Computed values

Calculations on the reaction Si(OH)(OtBu)3 → Si(OtBu)3* + OH* (Si(OH)(OtBu)3 = tris(tert-butoxy)(hydroxy)silane) at a full inhibitor layer of (dimethylamino)trimethylsilane (bound by SiMe3(NMe2) → SiC5H14N* + ½ H2; 2.0 per nm²) on clean W(110) (1.48 nm² slab cell, gas phase at 10 Pa) with transition-state theory on r2SCAN+rVV10 (remark: not checked against measurements; a product has no bond to the surface, and might desorb; an unconfirmed saddle; its electronic state is in doubt; other bonds change too; with estimated vibrations) yield a log10(k<sub>rev</sub>/s⁻¹) at 250 °C of -15.3.

Calculations on the reaction N-H* + Hf(OtBu)4 → N-Hf(OtBu)3* + tBuOH (Hf(OtBu)4 = tetrakis(tert-butoxo)hafnium) on a-Si<sub>3</sub>N<sub>4</sub> (F: 4.3 nm⁻², NH: 4.3 nm⁻²) (1.16 nm² slab cell, gas phase at 10 Pa) with transition-state theory on r2SCAN+rVV10 (remark: this method missed its lab check on sticking probabilities; crowded by its periodic images; its edge-sharing tetrahedra may be unusually reactive; one patch of a glass that a learned potential made; the slab has a lower form) yield an Arrhenius activation energy of the surface reaction starting from the adsorbed state at 250 °C of 0.59 eV, a base-10 logarithm of the Arrhenius A factor for reaction from the adsorbed precursor state in s⁻¹ at 250 °C of 11.3, a log10(k/s⁻¹) from the adsorbed state at 250 °C of 5.7, a log10(k<sub>rev</sub>/s⁻¹) at 250 °C of 6.7 and a log10 of the reaction probability per impingement at T = 250 °C of -3.9.

With transition-state theory on optB88-vdW//r2SCAN+rVV10, we obtain for the reaction [C4H7O2]* + Hf(NMe2)4 → NMe2* + [C4H7O2]Hf(NMe2)3* (Hf(NMe2)4 = tetrakis(dimethylamido)hafnium) at a full inhibitor layer of butanoic acid (bound by nPrCOOH → C4H7O2* + ½ H2; 6.1 per nm²), less one molecule per cell, on bare Cu(111) (1.48 nm² cell, gas at 10 Pa) (remark: not checked against measurements; a product has no bond to the surface, and might desorb; with estimated vibrations) a log10(net TOF / s⁻¹) at 150 °C, without competing reactions of -27.4, a log10(net TOF / s⁻¹) at 250 °C, without competing reactions of -23.2 and a log10(net TOF / s⁻¹) at 350 °C, without competing reactions of -20.3.

With transition-state theory on r2SCAN+rVV10, we obtain for the reaction O-H* + SiCl4 → O-SiCl3* + HCl on amorphous Al<sub>2</sub>O<sub>3</sub> with 7.2 OH/nm² (1.11 nm² slab cell, gas phase at 10 Pa) (remark: this method missed its lab check on sticking probabilities; a lower path may exist; an adduct forms first, over the path's highest saddle; includes a surface proton's move; one patch of a glass that a learned potential made; other bonds change too; the slab has a lower form) a base-10 logarithm of the Arrhenius A factor for reaction from the adsorbed precursor state in s⁻¹ at 250 °C of 12.5 and a log10(k/s⁻¹) from the adsorbed state at 250 °C of 10.9.

With ωB97M-V//r2SCAN+rVV10, we obtain for tetrakis(tert-butoxo)hafnium adsorbed on a full inhibitor layer of ethanol (bound by EtOH + OH* → C2H5O* + H2O; 5.9 per nm²), less one molecule per cell, on amorphous HfO<sub>2</sub> with 6.7 OH/nm² (1.19 nm² surface unit cell) (remark: not checked against measurements; crowded by its periodic images; one patch of a glass that a learned potential made) a ΔE<sub>ads</sub> for the molecularly adsorbed state (negative = stable) of -1.28 eV.

With transition-state theory on optB88-vdW//r2SCAN+rVV10, we obtain for the reaction C2H5O* → C2H4O + H* at a full inhibitor layer of ethanol (bound by EtOH + OH* → C2H5O* + H2O; 5.7 per nm²) on wurtzite-structure (B4) CoO(0001) with 5.7 bridging OH per nm², standing in for the native oxide of cobalt (1.40 nm² surface unit cell) (remark: r2SCAN+rVV10 missed its lab check on layers' densities and losses; an unconfirmed saddle; the loss may only thin the layer; the saddle may be that of another motion; this method nearly closes the oxide's gap; with estimated vibrations) a log10(net TOF / s⁻¹) at 150 °C, without competing reactions of -1.0, a log10(net TOF / s⁻¹) at 250 °C, without competing reactions of 2.5, a log10(net TOF / s⁻¹) at 350 °C, without competing reactions of 4.6 and a log10(net TOF / s⁻¹) at 450 °C, without competing reactions of 5.9.

Calculations on the reaction O-H* + HfCl4 → O-HfCl3* + HCl at a full inhibitor layer of pyridine (bound by pyridine → C5H4N* + H*; 2.0 per nm²) on a-MoO<sub>3</sub> with 4.1 OH/nm² (Mo native oxide model) (1.46 nm² slab cell, gas phase at 10 Pa) with transition-state theory on r2SCAN+rVV10 (remark: not checked against measurements; a structure isn't fully relaxed; from a constrained structure, not a true saddle; its electronic state is in doubt; one patch of a glass that a learned potential made; with estimated vibrations) yield a log10(k<sub>rev</sub>/s⁻¹) at 250 °C of 10.7.

Calculations on tricarbonyl(trimethylenemethane)ruthenium adsorbed on a full inhibitor layer of diethyl sulfide (bound by Et2S → C2H5S* + C2H5*; 2.5 per nm²) on bare Ru(0001) (1.57 nm² cell, gas at 10 Pa) with transition-state theory on r2SCAN+rVV10 (remark: not checked against measurements; with estimated vibrations) yield a lg θ<sub>eq</sub> for molecular adsorption at 250 °C, with no reactions considered of -7.9.